| crystal | functional | RA product [fΩ m²] |
|---|---|---|
| Σ5(310) iridium grain boundary with carbon occupying interstitial position 1 | LDA (CP2K, on a learned potential's structure) | 0.824 |